Computed values

compound	symmetry	system	functional	remark	result	experimental value
AlGa2P3	#119	(100) face, 5.8 Å thin film	PET-OMAD-S+D3(BJ) (machine-learned potential)	-	specific surface energy 1.3 J/m²	-
TaNi2	I4/mmm	(001) surface, 3.9 Å film	EAM (force field)	-	specific surface energy 1.7 J/m²	-
AlGaIn6N8	#156	neutral N self-interstitial (N_i), cell size N_atoms = 32	DFT-LDA	doubtful	total magnetization of the cell 0.312 μ_B; maximum spin magnetic moment on a single atom 0.082 μ_B	-
LaTeF	P4/nmm	(100) surface, 6.4 Å film	HSE06 hybrid DFT	-	EA 2.9 eV	-
theta-Al2O3	-	(100) face, 11.6 Å thin film	DFT-LDA	-	calculated minimum direct energy gap 4.720 eV	bulk Al2O3 (hR10, R-3c): band gap 8.7 eV (ceramic, >99% purity)
GePdTi	#157	Si at the Ge position (Si_Ge) (next to 3 Pd and 6 Ti), on 1 of 9 sublattice sites	DFT (PBE)	-	substitutional energy -0.4 eV	-
CoCu	#166	(11-20) face, 3.7 Å thin film	PBE+rVV10L	-	work function Φ 4.5 eV	-
Cd2STe	#115	-	GLLB-SC	-	calculated bandgap 1.3 eV	-